DFT results

formula, space group, case, theory, remark, result
the gas-phase dissociative ionization e⁻ + PMe3 → PMe2⁺ + CH3 + 2 e⁻, -, -, PBE0-D3(BJ)//ωB97X-D3(BJ), not checked against measurements, thermochemical threshold energy at 0 K 11.00 eV
disilicon dinitride oxide, Cmc2_1, "fluorine substitutional on oxygen neighboring a nitrogen-site vacancy, charge +1, spin 1/2, about C1 symmetry, nucleus: Si with 1 O at 1.60 Å and 2 N at 1.70 to 1.73 Å, 3.2 Å from the atom with the most spin", HSE06, this charge is never the stable one, net spin on the atom (in its Voronoi cell) 0.238 electrons; net s spin on the atom (in its PAW sphere) 0.039 electrons; net p spin on the atom (in its PAW sphere) 0.080 electrons; net d spin on the atom (in its PAW sphere) 0.016 electrons
"fcc copper (311) with a clean, smooth surface", -, primitive 2D unit cell of the surface, r2SCAN, -, relaxation of the top interlayer spacing (negative if it contracts) -13.9 %
otherwise H-covered Si(110), -, "band of the Si-H stretch of SiH3 bonded to Ge (one mode per cell) at the reacting site before the step SiH3* → SiH* + H2(g) (at two bonded surface atoms (Ge-SiH3 and Ge-H)), 1.3 nm² cell", PBEsol, -, harmonic wavenumber 2168 cm-1
dissociation of MoO2(HBr)(NH2)* into MoO2(NH2)* and HBr* on Mo/N-terminated β-Mo2N(001), -, -, rev-vdW-DF2, this method puts whole depositions too far uphill, reaction energy (each species adsorbed separately) -0.08 eV
"InGaZnO4 (amorphous, low density, 5.24 g/cm³)", -, "O atom (neighbours Ga at 2.00 Å (which has 5 O), Zn at 2.03 Å (5 O), Zn at 2.08 Å (4 O), In at 2.10 Å (4 O); 2.91 Å from the defect) at an O vacancy (charge +2; the missing O was bonded to 1 In, 1 Ga and 1 Zn; nearest metals In at 2.6 Å, Zn at 2.9 Å and Zn at 3.4 Å), spectrum broadened by 1 eV, photon energies calibrated using the experimental ZnO peak", LAK with a full core hole on r2SCAN geometries, such values missed their lab check; a learned potential made the glass; includes a lasting rearrangement of the glass, onset of the O K-edge absorption (where the cross-section reaches 0.25 Mb) 530.65 eV; centroid of the O K-edge absorption (over 528 to 548 eV) 538.32 eV; peak energy of the O K-edge absorption (1st of 2 peaks) 531.0 eV; peak energy of the O K-edge absorption (2nd of 2 peaks) 535.4 eV
biaxially strained (+1.5%) clean Ge(001)-(2×1), -, "reaction GeH4(g) → GeH3* + H* (dissociative adsorption) at the two atoms of one dimer (bare Ge and bare Ge), 2.64 nm² supercell", r2SCAN+rVV10, -, length of the new Ge-Ge bond in the product 2.42 Å; length of the new H-Ge bond in the product 1.54 Å
amorphous HfO2 with 6.7 OH/nm², -, "reaction OH* + HCOOH → O2CH* + H2O, A = 1.19 nm², P = 10 Pa", transition-state theory on HSE06-D3(BJ)//r2SCAN+rVV10, not checked against measurements; an upper limit; one patch of a glass that a learned potential made, Arrhenius activation energy of desorption of the gaseous product (250 °C) 0.94 eV; log10 of the rate constant of desorption of the gaseous product in s⁻¹ (250 °C) 7.9
CH3NCHC(CH2)OH* dissociation to CH3NCHC(CH2)O* + H* on Ni-terminated δ-Ni2Si(100) (cell axes ordered b < a < c), -, -, RPBE//rev-vdW-DF2, -, activation barrier from the adsorbed reactant 1.02 eV; energy of the transition state relative to the gas-phase reactant 0.24 eV
Mo(CH3NCH2)(N(CH3)2) on Mo(321), -, -, optB88-vdW//rev-vdW-DF2, the same calculation in rev-vdW-DF2 missed its lab check, "formation energy (against Mo(s), CH4(g), NH3(g) and H2(g)) 1.11 eV"
gallium arsenide, -, "ruthenium substitutional on gallium, growth conditions chosen to minimise the dopant's formation energy, chemical potentials of -0.43 eV (Ru) and -0.45 eV (Ga) referenced to the elements", r2SCAN with HSE06 band edges, the defect may not keep this charge in a larger cell; not checked against measurements, formation energy with Fermi level at valence band top (charge -2) 5.19 eV
4H-silicon carbide, -, "sulfur substitutional on silicon, at a cubic (k) Si lattice site, total spin moment 1 μB in the +1 charge state and 0 μB in the 0 charge state", DD-r2SCAN, the same atoms are lower as another defect; such values missed their lab check, "relaxation energy (charge +1, from the geometry of charge 0) 0.45 eV; Huang Rhys factor (charge +1, from the geometry of charge 0) 6.8; effective phonon energy (charge +1, along the +1/0 configuration coordinate) 60 meV; relaxation energy (charge 0, from the geometry of charge +1) 0.43 eV; Huang Rhys factor (charge 0, from the geometry of charge +1) 6.4; effective phonon energy (charge 0, along the +1/0 configuration coordinate) 61 meV"
gas-phase dissociative ionization e⁻ + GeH3(OtBu) → GeH3⁺ + OtBu + 2 e⁻, -, -, B2GP-PLYP-D3(BJ)//ωB97X-D3(BJ), not checked against measurements, thermochemical threshold energy at 0 K 11.72 eV
cyclo[CH(Si)CHCHCHCH]/Mo3Si(110) adsorption system (Si-terminated surface), -, -, rev-vdW-DF2, this method missed its lab check, "formation energy (against SiH4(g), CH4(g) and H2(g)) 5.01 eV"
monoclinic zirconia, P2_1/c, "chlorine substitutional on oxygen neighboring an oxygen-site vacancy, charge -2, spin 1/2, on the O site with 4 Zr at a mean 2.21 Å and the O site with 3 Zr at a mean 2.09 Å, about C1 symmetry, nucleus: Cl with 3 Zr at 2.41 to 2.59 Å and 3 O at 2.67 to 2.73 Å, part of the defect, 4.38 Å from the atom with the most spin", r2SCAN on HSE06 geometries, the isotropic part lacks core polarization; in a test radical the isotropic part was over 25% off the all-electron value, isotropic ³⁵Cl hyperfine coupling a 0.51 MHz; axial ³⁵Cl hyperfine coupling b (A∥ = a + 2b) 0.30 MHz
TiB, Pnma, -, PBEsol + Boltzmann transport, the same calculation in r2SCAN missed its lab check, phonon-limited resistivity at 373 K (along a) 32.2 μΩ cm; phonon-limited resistivity at 373 K (along b) 12.7 μΩ cm; phonon-limited resistivity at 373 K (along c) 28.4 μΩ cm; phonon-limited resistivity at 373 K (averaged over directions) 20.7 μΩ cm
the reaction RuCp2* → Ru(cyclo[CCHCHCHCH])(Cp)* + H* on Ru(0001) precovered with 10.1 O per nm², -, 1.59 nm² cell, harmonic transition-state theory on RPBE//rev-vdW-DF2, "includes a transfer of charge that depends on the cell, and is probably overstated; the barrier may be too low, as DFT didn't follow the whole path; may be too fast, as any rise to the separated fragments isn't counted", log10 of the forward rate constant in s⁻¹ (200 °C) 0.4; log10 of the forward rate constant in s⁻¹ (300 °C) 2.4; log10 of the forward rate constant in s⁻¹ (400 °C) 3.7
polar orthorhombic (Pca21) ZrO2 with Ti on 6.25% of the cation sites, -, "(001) film at -3% biaxial strain, one quasi-random Zr30Ti2O64 cell, uniform polarization reversal with the polar and spacer layers swapping roles", r2SCAN, not checked against measurements, "switching barrier 49.8 meV per formula unit; energy of the reversed state relative to the start, with the dopants left in place 0.0 meV per formula unit; spontaneous polarization (half the charge switched along c) 63.6 μC/cm²"
a-InGaZnO (In:Ga:Zn = 1:1:4), -, "O atom (bonded to 4 Zn; 3.76 Å from the defect) at interstitial H (charge +1; as a hydroxyl; nearest metals Zn at 2.5 Å, Zn at 2.5 Å, Zn at 2.6 Å, Zn at 2.7 Å and Ga at 3.2 Å)", r2SCAN, "not checked against measurements; a learned potential made the glass; without the cell's charged background, about 0.2 eV higher per unit of positive charge; with the core hole its sign may differ", initial-state O 1s binding-energy shift (relative to its element's mean in the defect-free film) -0.32 eV; initial-state O 1s binding-energy shift (relative to the same atom without the defect) 0.01 eV
F/Al(111) with 1.2 F atoms nm⁻² adsorbed on the originally clean surface, -, 0.83 nm² supercell, r2SCAN+rVV10, this method missed its lab check on level shifts, work function 4.76 eV; change in work function from the unmodified surface 0.57 eV
gas-phase reaction SiH2Me2 → SiHMe2 + H, -, -, a collision-limit estimate on PBE0-D3(BJ), not checked against measurements, log10 of an upper bound on the high-pressure rate constant in s⁻¹ (200 °C) -23.8; log10 of an upper bound on the high-pressure rate constant in s⁻¹ (300 °C) -16.6; log10 of an upper bound on the high-pressure rate constant in s⁻¹ (400 °C) -11.6
saddle point for the gas-phase RhCl(CO)2 + AlH(CH3)2 → RhH(CO)2 + Al(CH3)2Cl ligand-exchange reaction, -, step 2 of 2 on the singlet surface, ωB97X-D3(BJ), -, Rh-Cl distance (bond that the reaction breaks) 2.72 Å; Rh-Cl Mayer bond order (bond that the reaction breaks) 0.28; Al-H distance (bond that the reaction breaks) 1.85 Å; Al-H Mayer bond order (bond that the reaction breaks) 0.34; Rh-H distance (bond that the reaction forms) 1.67 Å; Rh-H Mayer bond order (bond that the reaction forms) 0.51
a-InGaZnO (In:Ga:Zn = 10:1:1), -, "O atom (neighbours In at 2.17 Å (which has 6 O), In at 2.23 Å (6 O), In at 2.23 Å (6 O), In at 2.28 Å (5 O)), pristine structure from quench run 1, 1 eV line broadening, absolute energy scale set by the measured peak of ZnO", r2SCAN with half a core hole, not checked against measurements; a learned potential made the glass, peak cross-section of the O K-edge absorption (1st of 2 peaks) 1.25 Mb; peak cross-section of the O K-edge absorption (2nd of 2 peaks) 1.13 Mb
single Ir adatom on the Ir_0.75In_0.25 surface alloy on Ir(111) (alloyed in the top layer only), -, -, PBEsol, not checked against measurements; the added element's arrangement is assumed, hopping diffusion barrier in the easiest direction 1.038 eV; barrier for exchange with a surface atom 1.223 eV
Al2O3/Si(001) interface, -, Al atom (bonded to 5 O at 1.80 to 1.96 Å; 3.9 Å into the amorphous Al2O3 from the interface) in a stack, HSE06, one small model of the interface, intrinsic-atomic-orbital (IAO) charge of Al (ground state) 1.35 e
Ag_5/Gr, -, most stable flat-lying geometry, r2SCAN+rVV10, the program warned about an electronic state, shortest Ag-Ag distance within the cluster 2.66 Å; shortest distance to a surface C atom 3.24 Å; net Bader charge on the cluster 0.08 e; net Hirshfeld spin moment on the cluster 0.8 μB; adhesion energy against the free cluster frozen in this shape (positive if bound) 0.92 eV
reaction Al(acac)I2* → Al(acac)I* + I* on Al-terminated θ-CuAl2(001), -, acac: acetylacetonate, rev-vdW-DF2, this method puts whole depositions too far uphill; an adsorbate has partly split; the surface itself rearranges, reaction energy (each species adsorbed separately) -0.15 eV
pristine AlN (10-10) facet, -, "C atom (in C2H5O; bonded to 2 H, O and C) of reacted EtOH (split into C2H5O (on Al) and H (on N)), coverage 1.08 × 10¹⁴ cm⁻²", HSE06 ΔSCF on r2SCAN+rVV10 geometries, not checked against measurements; other products may be lower, "core-level C 1s binding-energy shift (relative to C bonded to 2 H, O and C in gaseous EtOH) -1.50 eV"
the gas-phase dissociation IrOCl2 → IrCl2 + O, -, -, ωB97M-V//ωB97X-D3(BJ), not checked against measurements, bond dissociation energy at 0 K 3.99 eV
gaseous WPhF5, -, name: pentafluoro(phenyl)tungsten, ωB97M-V//ωB97X-D3(BJ), -, change in the cation's energy on relaxing from the neutral's geometry (the cation is rearranged) -0.62 eV; change in the anion's energy on relaxing from the neutral's geometry -0.44 eV
the gas-phase reaction AuMe(py) → AuMe + pyridine, -, py: pyridine, a collision-limit estimate on r2SCAN-D4//PBE0-D3(BJ), not checked against measurements, log10 of an upper bound on the high-pressure rate constant in s⁻¹ (200 °C) 2.4; log10 of an upper bound on the high-pressure rate constant in s⁻¹ (300 °C) 5.0; log10 of an upper bound on the high-pressure rate constant in s⁻¹ (400 °C) 6.9
tantalum carbide, Fm-3m, "randomly distributed substitutional Al on Ta sites, c = 5.8/100 per lattice site, or 12% relative to Ta sites only, static ions, directional average", PBEsol + Kubo-Greenwood, not checked against measurements, residual resistivity 25.4 μΩ cm; residual resistivity per defect concentration 4.4 μΩ cm per % of sites